Relaxed structures from a DFT study of interstitial H near the interface of SiO2 on Si(111)

They can include metastable forms and reference structures, such as a clean host or a free molecule. Learned potentials proposed many of the starting structures, and made any amorphous part.

A periodic cell (H7O85Si182, charge +1), relaxed in r2SCAN:
274
Lattice="11.5491 0 0 0 13.3358 0 -0.2515 0.7446 30.4363" pbc="T T T"
Si 7.61 0.198 0.633
Si 9.534 3.624 0.551
Si 11.434 0.281 0.677
Si 1.947 3.449 0.724
Si 0.024 6.897 0.717
Si 3.744 6.931 0.723
Si 1.849 10.271 0.701
Si 5.604 10.331 0.685
Si 9.585 10.261 0.66
Si 3.774 0.386 0.761
Si 5.666 3.596 0.797
Si 7.608 6.85 0.828
Si 7.588 9.163 1.331
Si 7.638 2.46 1.375
Si 11.451 2.505 1.424
Si 1.844 12.516 1.413
Si 1.888 5.714 1.469
Si 9.602 5.806 1.466
Si 11.489 9.134 1.47
Si 3.747 9.151 1.506
Si 5.669 12.523 1.488
Si 9.538 12.471 1.464
Si 5.651 5.814 1.557
Si 3.813 2.497 1.731
Si 7.614 9.153 3.734
Si 7.64 2.469 3.766
Si 11.467 2.49 3.801
Si 1.866 5.772 3.83
Si 9.581 5.8 3.82
Si 11.474 9.137 3.822
Si 1.844 12.493 3.79
Si 5.687 12.496 3.841
Si 9.544 12.476 3.817
Si 5.679 5.819 3.889
Si 3.769 9.149 3.85
Si 3.787 2.484 4.021
Si 1.82 1.358 4.637
Si 9.549 1.366 4.592
Si 7.634 4.695 4.577
Si 11.483 4.692 4.628
Si 1.846 8.011 4.596
Si 9.531 8.037 4.576
Si 5.707 8.054 4.613
Si 3.756 11.38 4.615
Si 7.615 11.358 4.583
Si 11.474 11.368 4.59
Si 5.737 1.363 4.655
Si 3.772 4.717 4.701
Si 7.635 4.705 6.939
Si 9.543 8.031 6.949
Si 7.626 11.353 6.946
Si 11.472 11.363 6.949
Si 1.832 1.354 6.995
Si 5.723 1.358 6.998
Si 9.55 1.365 6.954
Si 3.777 4.714 7.026
Si 11.484 4.7 6.976
Si 1.853 8.021 6.951
Si 5.71 8.047 6.971
Si 3.767 11.372 6.977
Si 7.638 0.233 7.749
Si 5.718 3.593 7.738
Si 9.549 3.591 7.728
Si 11.475 6.927 7.746
Si 1.836 10.242 7.737
Si 9.55 10.251 7.743
Si 11.454 0.239 7.763
Si 3.776 0.258 7.771
Si 1.849 3.585 7.763
Si 3.78 6.938 7.767
Si 7.622 6.923 7.757
Si 5.698 10.265 7.758
Si 3.779 0.257 10.139
Si 1.867 3.597 10.109
Si 5.715 3.602 10.079
Si 9.552 3.604 10.076
Si -0.057 6.927 10.108
Si 3.784 6.926 10.116
Si 7.624 6.926 10.127
Si 1.833 10.231 10.092
Si 9.556 10.241 10.11
Si 5.704 10.259 10.118
Si 7.625 13.566 10.1
Si 11.459 13.57 10.122
Si -0.079 2.482 10.832
Si 7.633 2.466 10.825
Si 3.8 2.504 10.885
Si 1.865 5.811 10.913
Si 5.694 5.801 10.911
Si 9.565 5.824 10.875
Si -0.084 9.132 10.941
Si 3.766 9.148 10.878
Si 7.63 9.156 10.915
Si 1.841 12.447 10.871
Si 5.705 12.473 10.923
Si 9.528 12.458 10.917
Si -0.02 2.515 13.176
Si 3.819 2.538 13.237
Si 7.6 2.491 13.172
Si 9.587 5.83 13.223
Si 3.763 9.138 13.22
Si 1.838 12.425 13.216
Si 1.886 5.806 13.281
Si 5.69 5.786 13.276
Si -0.095 9.115 13.322
Si 7.638 9.153 13.282
Si 9.501 12.397 13.298
Si 5.703 12.471 13.29
Si 9.567 1.361 13.721
Si 1.895 1.345 13.84
Si 7.676 4.7 13.947
Si 5.709 1.381 14.023
Si -0.057 4.709 14.039
Si 5.693 8.033 13.963
Si 3.769 11.342 14.028
Si 1.868 8.023 14.07
Si 9.512 8.005 14.137
Si -0.102 11.353 14.076
Si 3.775 4.718 14.204
Si 7.57 11.338 14.205
H 9.564 1.583 15.36
Si 1.919 1.347 16.123
Si 7.702 4.644 16.265
Si 5.688 8.027 16.281
Si 5.706 1.423 16.369
Si -0.004 4.705 16.394
Si 1.878 8.025 16.428
Si 3.744 11.336 16.373
Si 11.368 11.336 16.436
Si 9.477 7.928 16.53
Si 7.547 11.31 16.636
Si 3.784 4.73 16.658
Si 9.603 1.39 16.947
Si 3.789 13.576 17.032
Si 1.775 10.27 17.107
Si 0.123 13.568 17.134
Si 1.829 3.442 17.169
Si 5.813 3.641 17.193
Si 7.45 6.782 17.174
Si -0.044 6.924 17.209
Si 9.629 3.742 17.334
Si 3.848 7.048 17.341
Si 5.55 10.14 17.295
Si 9.489 10.136 17.332
Si 7.522 13.604 17.265
H 3.74 13.63 18.511
O 1.54 2.963 18.734
O 6.923 6.459 18.727
O 1.672 10.348 18.736
O 0.646 13.714 18.694
O 6.193 3.862 18.793
O 7.262 0.478 18.88
O 9.767 4.042 18.944
O 4.127 7.447 18.941
O 5.243 9.848 18.907
O 9.556 9.897 18.973
Si 1.233 1.611 19.58
Si 0.149 6.882 19.554
Si 6.573 5.174 19.687
H 1.168 5.88 19.942
Si 4.533 8.734 19.885
O 10.22 6.397 20.113
O 0.6 8.35 20.124
O 8.008 11.648 20.073
Si 1.622 9.618 20.171
Si 7.993 13.25 20.199
O 9.495 0.508 20.276
O 2.571 1.099 20.309
Si 9.529 4.928 20.293
Si 8.913 10.348 20.391
O 7.932 4.94 20.531
O 3.141 9.222 20.547
O 0.106 1.916 20.687
O 5.3 5.368 20.674
O 7.98 9.228 21.074
O 5.525 8.492 21.158
O 1.127 10.724 21.227
Si 10.588 0.932 21.402
O 10.066 10.699 21.439
O 7.231 13.707 21.508
O 4.805 1.389 21.567
O 10.2 4.262 21.578
Si 3.207 1.47 21.739
O 11.321 12.935 21.932
Si -0.129 11.325 22.031
Si 6.701 9.173 22.072
O 2.744 2.966 22.162
Si 5.174 5.519 22.287
Si 6.046 0.867 22.45
O 9.945 1.836 22.587
O 1.353 6.836 22.596
O 6.299 10.655 22.592
O 6.615 6.13 22.67
O 3.908 6.437 22.741
Si 10.437 3.366 22.892
O 2.674 13.776 22.877
H 0.582 7.255 22.987
O 5.122 4.112 23.083
O 0.43 3.333 23.272
O 6.634 2.023 23.391
O 5.55 12.998 23.373
O 7.077 8.431 23.481
Si 1.997 3.376 23.551
Si 2.527 6.35 23.608
O 0.006 10.878 23.56
Si 6.033 11.564 23.903
Si 7.006 6.906 24.019
O 2.407 4.818 24.079
Si 6.005 3.286 24.153
O 9.713 4.036 24.153
Si 2.288 0.707 24.44
O 8.416 6.351 24.623
O 2.386 2.297 24.69
O 0.758 13.616 24.679
O 7.229 4.084 24.803
O 4.821 11.022 24.816
H 9.867 13.083 24.85
O 2.298 10.876 24.947
O 7.342 11.736 24.853
O 2.378 7.169 25.005
Si 0.715 10.595 24.974
Si 8.645 4.791 25.073
O 5.775 6.606 25.052
O 0.568 9.03 25.292
O 5.041 2.845 25.368
O 3.314 13.235 25.388
Si 3.547 11.645 25.597
Si 11.106 13.073 25.625
Si 1.47 7.951 26.089
O 0.017 11.566 26.06
Si 7.545 11.981 26.445
O 9.083 4.686 26.624
Si 5.723 6.265 26.642
O 7.52 13.553 26.816
Si 5.089 3.249 26.934
O 8.949 11.308 26.893
O 10.92 13.993 26.928
O 5.801 4.704 27.042
O 0.35 7.133 26.951
O 7.033 7.04 27.143
O 2.476 8.611 27.177
O 3.758 11.418 27.187
O 4.352 6.793 27.278
O 6.369 11.262 27.261
O 3.623 3.318 27.58
O 5.907 2.121 27.739
O 8.472 2.431 27.793
O 10.926 3.171 27.801
O 10.637 9.377 27.787
Si 7.304 1.352 27.947
O 1.551 1.768 27.901
Si 9.411 3.728 27.888
Si -0.05 1.671 28.027
Si 3.758 8.088 28.018
O 4.91 9.214 28.037
Si 5.027 10.823 28.003
O 9.468 7.055 28.08
Si 10.909 7.787 28.064
Si 9.318 10.278 28.082
O 8.073 9.245 28.249
Si 7.97 7.633 28.282
Si 2.676 2.627 28.678
O 9.21 4.449 29.33
O 7.334 14.053 29.432
O 11.07 1.084 29.471
O 0.015 7.607 29.523
O 3.354 7.692 29.52
O 9.48 11.114 29.453
O 5.076 11.355 29.517
O 3.503 1.567 29.598
O 1.971 3.803 29.567
H 1.616 10.967 29.645
O 7.273 7.215 29.663
H 5.25 4.359 29.752

A periodic cell (H7O85Si182, charge +1), relaxed in r2SCAN:
274
Lattice="11.5491 0 0 0 13.3358 0 -0.2515 0.7446 30.4363" pbc="T T T"
Si 9.543 3.621 0.55
Si 7.615 0.193 0.633
Si 11.438 0.28 0.679
Si 1.958 3.445 0.715
Si 0.031 6.893 0.717
Si 3.752 6.931 0.729
Si 1.856 10.268 0.7
Si 5.611 10.327 0.677
Si 9.589 10.255 0.654
Si 3.781 0.381 0.755
Si 5.676 3.593 0.793
Si 7.618 6.848 0.832
Si 7.594 9.161 1.332
Si 7.647 2.455 1.373
Si 11.461 2.504 1.422
Si 1.85 12.514 1.411
Si 1.897 5.709 1.467
Si 9.611 5.802 1.469
Si 11.495 9.131 1.467
Si 3.755 9.15 1.508
Si 5.674 12.518 1.485
Si 9.544 12.465 1.462
Si 5.66 5.809 1.56
Si 3.822 2.492 1.726
Si 7.622 9.149 3.735
Si 7.649 2.462 3.765
Si 11.477 2.486 3.8
Si 1.876 5.764 3.832
Si 9.59 5.794 3.824
Si 11.483 9.133 3.819
Si 1.852 12.489 3.789
Si 5.695 12.49 3.84
Si 9.553 12.47 3.816
Si 5.689 5.811 3.893
Si 3.779 9.145 3.852
Si 3.797 2.478 4.017
Si 1.83 1.354 4.638
Si 9.559 1.361 4.591
Si 7.645 4.687 4.581
Si 11.493 4.686 4.632
Si 1.854 8.005 4.593
Si 5.717 8.049 4.613
Si 9.54 8.032 4.576
Si 3.764 11.376 4.616
Si 7.623 11.354 4.585
Si 11.483 11.363 4.59
Si 5.747 1.358 4.654
Si 3.782 4.709 4.707
Si 7.648 4.693 6.943
Si 1.863 8.015 6.95
Si 9.554 8.025 6.949
Si 7.637 11.349 6.949
Si 1.843 1.348 6.997
Si 5.735 1.351 6.998
Si 9.561 1.358 6.954
Si -0.055 4.69 6.981
Si 3.789 4.702 7.034
Si 5.721 8.041 6.971
Si 3.777 11.367 6.978
Si 11.482 11.36 6.95
Si 5.732 3.583 7.749
Si 9.56 3.581 7.74
Si -0.063 6.919 7.744
Si 1.846 10.237 7.736
Si 9.561 10.245 7.744
Si 7.65 0.229 7.753
Si 11.465 0.235 7.769
Si 3.787 0.253 7.772
Si 1.857 3.576 7.774
Si 3.791 6.931 7.762
Si 7.634 6.913 7.754
Si 5.709 10.259 7.758
Si 3.791 0.251 10.14
Si 1.868 3.58 10.122
Si 5.74 3.582 10.094
Si 9.566 3.586 10.091
Si -0.044 6.918 10.106
Si 3.796 6.92 10.11
Si 7.636 6.915 10.123
Si 1.844 10.227 10.093
Si 9.568 10.239 10.111
Si 5.716 10.254 10.118
Si -0.082 13.567 10.129
Si 7.644 13.562 10.105
Si -0.072 2.47 10.875
Si 3.812 2.498 10.884
Si 7.656 2.451 10.87
Si 1.881 5.802 10.907
Si 5.704 5.791 10.902
Si 9.578 5.812 10.871
Si -0.073 9.123 10.934
Si 3.777 9.141 10.874
Si 7.643 9.144 10.905
Si 1.851 12.444 10.872
Si 5.72 12.47 10.922
Si 9.54 12.451 10.929
Si 7.658 2.447 13.219
Si -0.046 2.475 13.221
Si 3.831 2.528 13.234
Si 9.601 5.824 13.219
Si 3.775 9.135 13.216
Si 1.85 12.423 13.218
Si 1.906 5.803 13.274
Si 5.7 5.78 13.265
Si -0.08 9.108 13.313
Si 7.651 9.142 13.268
Si 9.519 12.432 13.3
Si 5.722 12.469 13.289
Si 1.907 1.345 13.846
Si 7.685 4.684 13.916
Si 5.723 1.382 14.023
Si 9.587 1.353 14.022
Si -0.037 4.698 14.012
Si 5.705 8.025 13.951
Si 3.786 11.342 14.017
Si 1.882 8.018 14.067
Si 9.526 7.998 14.127
Si -0.097 11.345 14.058
Si 3.79 4.707 14.201
Si 7.599 11.327 14.177
Si 1.96 1.332 16.132
Si 7.648 4.695 16.232
Si 5.676 8.029 16.27
Si 9.618 1.034 16.358
Si 5.726 1.406 16.368
Si 0.076 4.753 16.361
Si 1.905 8.024 16.429
Si 3.763 11.341 16.361
Si 11.402 11.295 16.418
Si 9.488 7.928 16.524
Si 7.549 11.257 16.601
Si 3.802 4.715 16.665
Si 1.812 10.263 17.108
Si 0.15 13.534 17.073
Si 3.82 13.571 17.054
H 9.582 2.432 17.153
Si 1.847 3.427 17.181
Si 5.829 3.618 17.218
Si 7.442 6.817 17.176
Si -0.024 6.951 17.227
Si 7.558 13.547 17.167
Si 9.636 4.052 17.298
Si 5.549 10.132 17.285
Si 9.506 10.131 17.328
Si 3.86 7.035 17.351
H 3.766 13.606 18.534
O 1.516 2.981 18.745
O 6.931 6.47 18.729
O 1.712 10.367 18.737
O 0.515 13.781 18.661
O 7.454 0.526 18.774
O 6.226 3.866 18.809
O 9.763 4.171 18.912
O 4.136 7.451 18.947
O 5.252 9.851 18.9
O 9.57 9.904 18.969
Si 1.173 1.624 19.571
Si 0.165 6.912 19.58
Si 6.581 5.191 19.696
Si 4.549 8.741 19.886
H 1.177 5.904 19.966
O 7.991 11.653 20.036
O 0.622 8.383 20.128
O 10.237 6.45 20.164
Si 1.65 9.646 20.176
Si 8.03 13.258 20.15
O 2.505 1.067 20.286
Si 9.533 4.987 20.32
Si 8.923 10.376 20.38
O 9.532 13.787 20.352
O 7.938 4.979 20.553
O 3.164 9.236 20.558
O 0.086 1.938 20.712
O 5.301 5.378 20.675
O 5.555 8.5 21.148
O 8.014 9.249 21.085
O 1.146 10.754 21.224
O 10.077 10.774 21.412
O 7.169 13.752 21.383
Si 10.603 0.933 21.455
O 4.755 1.386 21.519
O 10.207 4.255 21.562
Si 3.16 1.456 21.707
Si -0.108 11.349 22.036
O -0.17 12.964 21.993
O 2.71 2.96 22.123
Si 6.723 9.187 22.069
Si 5.165 5.537 22.289
Si 6.022 0.888 22.378
O 9.943 1.847 22.623
O 1.343 6.873 22.606
O 6.317 10.67 22.579
O 6.607 6.141 22.677
O 3.902 6.466 22.726
Si 10.435 3.382 22.897
O 2.656 13.773 22.866
H 0.593 7.316 23.011
O 5.093 4.135 23.09
O 6.62 2.053 23.303
O 0.425 3.347 23.282
O 5.575 13.019 23.327
Si 1.997 3.384 23.526
O 7.084 8.444 23.479
Si 2.526 6.369 23.6
O 0.009 10.855 23.552
Si 6.045 11.591 23.881
O 2.412 4.83 24.041
Si 6.996 6.922 24.025
Si 6 3.284 24.124
O 9.713 4.077 24.141
Si 2.292 0.719 24.433
O 8.399 6.363 24.637
O 2.405 2.312 24.664
O 0.765 13.639 24.699
O 7.228 4.08 24.774
O 4.829 11.051 24.788
O 7.348 11.758 24.839
H 9.878 13.082 24.843
O 2.306 10.886 24.932
O 2.385 7.165 25.01
Si 0.725 10.594 24.968
Si 8.633 4.8 25.071
O 5.762 6.63 25.054
O 5.064 2.805 25.347
O 0.582 9.03 25.292
O 3.323 13.248 25.376
Si 3.556 11.658 25.582
Si 11.11 13.075 25.628
Si 1.477 7.949 26.093
O 0.026 11.567 26.051
Si 7.551 11.984 26.435
O 9.068 4.677 26.621
Si 5.714 6.258 26.639
O 7.529 13.553 26.815
Si 5.089 3.227 26.91
O 0.353 7.13 26.949
O 8.953 11.303 26.88
O 10.909 13.984 26.936
O 5.785 4.69 27.006
O 7.031 7.011 27.152
O 2.48 8.609 27.182
O 6.375 11.26 27.244
O 3.768 11.419 27.17
O 4.348 6.782 27.29
O 3.62 3.29 27.552
O 5.91 2.115 27.733
O 8.473 2.428 27.805
O 10.925 3.169 27.791
O 10.638 9.372 27.782
Si 7.306 1.347 27.949
O 1.546 1.759 27.899
Si 9.41 3.726 27.888
Si -0.055 1.668 28.028
Si 3.763 8.087 28.021
O 4.917 9.212 28.019
Si 5.035 10.821 27.99
O 9.471 7.049 28.072
Si 10.911 7.783 28.062
Si 9.315 10.271 28.072
O 8.071 9.236 28.225
Si 7.971 7.623 28.277
Si 2.679 2.616 28.667
O 9.218 4.451 29.328
O 9.471 11.103 29.445
O 7.331 14.044 29.432
O 11.066 1.088 29.474
O 0.016 7.603 29.521
O 3.364 7.703 29.526
O 5.084 11.347 29.507
O 3.508 1.56 29.589
O 1.986 3.8 29.556
H 1.626 10.963 29.644
H 5.261 4.357 29.748
O 7.284 7.218 29.665

A periodic cell (H7O85Si182, charge +1), relaxed in r2SCAN:
274
Lattice="11.5491 0 0 0 13.3358 0 -0.2515 0.7446 30.4363" pbc="T T T"
Si 7.608 0.197 0.634
Si 9.538 3.623 0.561
Si 9.588 10.263 0.648
Si 11.438 0.285 0.674
Si 1.953 3.453 0.721
Si 0.028 6.898 0.715
Si 3.749 6.928 0.715
Si 1.85 10.276 0.695
Si 5.606 10.334 0.672
Si 3.777 0.39 0.758
Si 5.67 3.597 0.797
Si 7.612 6.849 0.819
Si 7.59 9.166 1.319
Si 7.64 2.459 1.378
Si 11.457 2.507 1.426
Si 1.847 12.52 1.412
Si 1.892 5.717 1.469
Si 9.605 5.809 1.468
Si 11.49 9.137 1.464
Si 3.75 9.151 1.493
Si 5.668 12.523 1.488
Si 9.541 12.473 1.457
Si 5.655 5.815 1.557
Si 3.816 2.5 1.732
Si 7.614 9.159 3.725
Si 7.64 2.471 3.768
Si 11.469 2.494 3.803
Si 1.869 5.775 3.832
Si 9.581 5.806 3.823
Si 11.473 9.144 3.816
Si 3.77 9.153 3.84
Si 1.845 12.499 3.789
Si 5.686 12.5 3.842
Si 9.545 12.481 3.812
Si 5.681 5.822 3.89
Si 3.788 2.488 4.023
Si 1.821 1.363 4.642
Si 9.55 1.37 4.592
Si 7.636 4.698 4.58
Si 11.484 4.696 4.63
Si 1.845 8.018 4.588
Si 9.53 8.046 4.574
Si 5.708 8.06 4.607
Si 3.756 11.383 4.612
Si 7.616 11.363 4.58
Si 11.473 11.374 4.589
Si 5.738 1.367 4.658
Si 3.774 4.72 4.708
Si 7.636 4.708 6.943
Si 1.849 8.033 6.942
Si 9.54 8.045 6.949
Si 7.626 11.362 6.945
Si 11.47 11.375 6.95
Si 1.83 1.361 7.001
Si 5.724 1.363 7.002
Si 9.549 1.37 6.956
Si 3.777 4.715 7.036
Si 11.482 4.704 6.979
Si 5.708 8.056 6.966
Si 3.765 11.38 6.975
Si 9.548 3.594 7.737
Si 11.473 6.936 7.736
Si 1.834 10.252 7.735
Si 7.639 0.239 7.755
Si 11.452 0.247 7.774
Si 3.775 0.265 7.773
Si 1.843 3.589 7.776
Si 5.722 3.596 7.752
Si 3.773 6.947 7.753
Si 7.621 6.931 7.752
Si 5.698 10.274 7.755
Si 9.549 10.264 7.751
Si 3.776 0.265 10.141
Si 1.849 3.594 10.124
Si 5.729 3.595 10.098
Si 9.552 3.6 10.088
Si -0.061 6.941 10.097
Si 3.767 6.943 10.099
Si 7.621 6.94 10.121
Si 1.829 10.248 10.091
Si 5.701 10.273 10.114
Si 9.554 10.27 10.122
Si 7.631 13.573 10.107
Si 11.45 13.582 10.135
Si 3.796 2.515 10.882
Si 7.647 2.459 10.871
Si 11.457 2.483 10.88
Si 1.856 5.818 10.902
Si 5.677 5.816 10.876
Si 9.565 5.831 10.859
Si -0.089 9.145 10.933
Si 3.762 9.162 10.87
Si 7.629 9.169 10.907
Si 1.836 12.462 10.877
Si 5.705 12.485 10.926
Si 9.526 12.48 10.96
Si 7.658 2.44 13.221
Si -0.079 2.481 13.227
Si 3.812 2.542 13.231
Si 5.65 5.819 13.234
Si 9.593 5.853 13.206
Si 3.757 9.162 13.213
Si 1.831 12.443 13.224
Si 1.868 5.822 13.269
Si -0.097 9.139 13.313
Si 7.635 9.179 13.272
Si 5.705 12.482 13.295
Si 9.502 12.485 13.34
Si 1.886 1.367 13.848
Si 7.652 4.704 13.806
Si 5.691 8.058 13.947
Si 5.708 1.399 14.016
Si -0.067 4.698 14.015
Si 3.765 11.363 14.031
Si 9.578 1.391 14.123
Si 1.864 8.04 14.055
Si 9.508 8.024 14.117
Si -0.117 11.374 14.072
Si 3.754 4.726 14.183
Si 7.586 11.361 14.201
Si 1.932 1.345 16.132
Si 7.346 4.858 16.058
Si 5.657 8.088 16.267
Si 5.721 1.41 16.358
Si 0.022 4.762 16.367
Si 1.883 8.047 16.411
Si 11.383 11.341 16.431
Si 3.734 11.361 16.38
Si 9.626 1.327 16.527
Si 9.484 7.957 16.509
Si 3.725 4.755 16.643
Si 7.547 11.335 16.631
H 8.505 4.086 16.855
Si 3.802 13.596 17.049
Si 1.775 10.277 17.12
Si 0.105 13.582 17.093
Si 1.807 3.443 17.166
Si 5.714 3.632 17.16
Si 7.43 6.886 17.176
Si -0.041 6.959 17.2
Si 7.594 13.643 17.216
Si 3.844 7.067 17.332
Si 5.543 10.186 17.304
Si 9.493 10.162 17.324
Si 9.916 3.511 17.393
H 3.763 13.637 18.528
O 1.488 2.994 18.737
O 6.226 3.883 18.712
O 6.952 6.482 18.719
O 0.554 13.775 18.675
O 7.409 0.553 18.833
O 1.663 10.314 18.751
O 4.143 7.446 18.931
O 5.24 9.86 18.912
O 9.862 3.841 18.981
O 9.575 9.908 18.962
Si 0.197 6.838 19.528
Si 1.197 1.629 19.576
Si 6.607 5.169 19.64
H 1.252 5.856 19.867
Si 4.544 8.731 19.883
O 8.01 11.665 20.03
O 10.29 6.269 20.061
O 0.613 8.299 20.141
Si 1.626 9.578 20.184
Si 8.036 13.269 20.179
O 2.553 1.109 20.272
Si 9.583 4.819 20.28
O 7.981 4.878 20.435
Si 8.92 10.373 20.372
O 9.538 13.813 20.365
O 5.348 5.348 20.646
O 3.15 9.196 20.555
O 0.125 1.921 20.739
O 7.998 9.239 21.05
O 5.549 8.479 21.144
O 1.128 10.667 21.252
O 10.061 10.742 21.427
O 7.204 13.716 21.449
Si 10.637 0.909 21.465
O 4.789 1.377 21.535
O 10.172 4.203 21.621
Si 3.192 1.462 21.709
Si -0.117 11.306 22.043
O -0.145 12.918 21.957
O 2.749 2.961 22.146
Si 6.727 9.162 22.056
Si 5.212 5.502 22.261
Si 6.032 0.852 22.414
O 6.657 6.104 22.646
O 1.387 6.764 22.575
O 6.321 10.637 22.585
O 10.016 1.794 22.676
O 3.948 6.425 22.718
O 2.664 13.767 22.847
Si 10.468 3.34 22.946
O 5.149 4.094 23.05
H 0.611 7.179 22.96
O 0.467 3.387 23.292
O 5.544 12.972 23.328
O 6.623 1.992 23.374
O 7.114 8.408 23.454
Si 2.037 3.374 23.552
Si 2.572 6.327 23.599
O -0.015 10.848 23.571
Si 6.039 11.554 23.887
Si 7.036 6.885 23.998
Si 6.014 3.266 24.134
O 2.494 4.8 24.092
O 9.748 4.007 24.208
Si 2.298 0.688 24.417
O 8.437 6.326 24.616
O 2.41 2.276 24.675
O 0.77 13.605 24.675
O 7.247 4.057 24.776
O 4.829 11.002 24.795
O 7.342 11.746 24.841
O 2.302 10.859 24.925
H 9.882 13.066 24.855
O 5.8 6.593 25.028
O 2.388 7.164 24.982
Si 0.719 10.579 24.976
Si 8.652 4.77 25.086
O 0.574 9.015 25.296
O 5.044 2.849 25.352
O 3.33 13.214 25.354
Si 3.555 11.624 25.575
Si 11.121 13.063 25.627
Si 1.483 7.935 26.081
O 0.037 11.559 26.066
Si 7.55 11.974 26.437
O 9.055 4.677 26.645
Si 5.741 6.263 26.622
O 7.53 13.543 26.819
Si 5.099 3.25 26.92
O 0.364 7.119 26.949
O 8.954 11.293 26.877
O 10.937 13.991 26.925
O 5.82 4.702 27.023
O 7.044 7.045 27.128
O 2.49 8.596 27.166
O 6.373 11.251 27.246
O 3.763 11.403 27.166
O 4.368 6.79 27.253
O 3.637 3.323 27.575
O 5.918 2.119 27.718
O 8.486 2.412 27.817
O 10.929 3.173 27.793
O 10.646 9.368 27.778
Si 7.307 1.342 27.949
O 1.561 1.78 27.893
Si 9.411 3.719 27.902
Si -0.039 1.676 28.023
Si 3.771 8.075 28.01
O 4.916 9.209 28.039
Si 5.031 10.817 27.993
O 9.477 7.048 28.07
Si 10.92 7.779 28.057
Si 9.326 10.272 28.073
O 8.083 9.239 28.248
Si 7.979 7.627 28.275
Si 2.687 2.636 28.674
O 9.217 4.445 29.339
O 9.488 11.115 29.44
O 7.315 14.044 29.433
O 11.084 1.09 29.467
O 0.021 7.603 29.52
O 3.368 7.669 29.509
O 5.078 11.36 29.503
O 3.51 1.574 29.595
O 1.982 3.811 29.563
H 1.613 10.976 29.639
O 7.281 7.206 29.654
H 5.254 4.359 29.752
